DFT results

[BEEF-vdW] rhombohedral Sb (R-3m), +1.5% shear strain between [11-20] and [0001]: ΔE vs. the undeformed cell = 0.490 meV per atom, τ_shear = 0.310 GPa
[GFN1-xTB (tight binding)] Ge5Si7C4 (Pm), at 20 GPa: atomic volume = 14.6 A^3/atom
[LAK] cadmium magnesium telluride (Cd3Mg2Te5) (R3m), +2.4% biaxial strain in the (0001) plane: hole effective mass (harmonic mean over directions) = 0.390 mₑ
[vdW-DF2] AlB2-type VB2: density of states within about 0.4 eV of the Fermi energy = 0.395 states/eV per atom